With DFT-r2SCAN, we obtain for trigonal Rh7Co2 (P-31m) a resistivity times mean free path along worst axis of 14.4 ×10⁻¹⁶ Ω m².
Calculations on tetragonal Ga2Cu5Ti (P4/mmm) with DFT-r2SCAN yield a resistivity times mean free path along worst axis of 16.5 ×10⁻¹⁶ Ω m².
With r2SCAN+rVV10, we obtain for Ag4Sn2Se5 (R-3m) a resistivity times mean free path along worst axis of 98.8 ×10⁻¹⁶ Ω m².
With DFT-r2SCAN, we obtain for Ag2Au2Zn5 (C2/m) a resistivity times mean free path along worst axis of 13.1 ×10⁻¹⁶ Ω m².
Calculations on tetragonal CuPd4La2As3 (P-4m2) with DFT-r2SCAN yield a resistivity times mean free path along worst axis of 62.5 ×10⁻¹⁶ Ω m².
Calculations on tetragonal Ru3MgY4 (P4/mmm) with DFT-r2SCAN yield a resistivity times mean free path along worst axis of 18.4 ×10⁻¹⁶ Ω m².
With r2SCAN+rVV10, we obtain for HfNb2Se6 (C2/m) a resistivity times mean free path along worst axis of 266 ×10⁻¹⁶ Ω m².
Calculations on La6Pd2Sn (Immm) with DFT-r2SCAN yield a resistivity times mean free path along worst axis of 39.8 ×10⁻¹⁶ Ω m².
Calculations on orthorhombic BiCoSb (Pmn21) with DFT-r2SCAN yield a resistivity times mean free path along worst axis of 44.8 ×10⁻¹⁶ Ω m².
With r2SCAN+rVV10, we obtain for orthorhombic TlK2Te2 (Ibam) a resistivity times mean free path along worst axis of 284 ×10⁻¹⁶ Ω m².
Calculations on NbMn2Al5 (I4/mmm) with DFT-r2SCAN yield a resistivity times mean free path along worst axis of 27.7 ×10⁻¹⁶ Ω m² and a spin polarisation of current of -8 %.
Calculations on monoclinic Ga7Au4Ca3 (C2/m) with DFT-r2SCAN yield a resistivity times mean free path along worst axis of 27.9 ×10⁻¹⁶ Ω m².